DFT results

When a Ga dopant on a Si site (site 2 of 4) in TiPt3Si4 (Pm) (1 out of 16) is calculated with r2SCAN, the length of lattice vector a is 5.554 Å, the b is 3.572 Å, the c-axis length is 6.196 Å, the doped-site bond distance d_avg, averaged over the 8 nearest neighbours is 2.664 Å and the ΔV/V (per-atom volumes) is 0.521 %.